Computed values

When Cu substituting for Si at the Σ19 (331)[1-10] symmetric tilt grain boundary in diamond-cubic Si (substituting for Si 3.9 Å from the boundary plane, charge 0, one solute atom per 0.97 nm²) is calculated with r²SCAN (remark: not checked against measurements), the energy of the segregated solute minus that of the solute on a substitutional site in bulk Si is -0.30 eV.